Simulation summary

Task: estimate the LAK on r²SCAN geometries result for an O atom (bonded to 2 Ga and 2 Zn at 1.84 to 2.33 Å) in a-InGaZnO4 cooled at a rate of 270 × 10¹² K/s (quenched sample no. 6, free of defects) (remark: such values missed their lab check; a learned potential made the glass).
Answer: ¹⁷O C_Q 2.78 MHz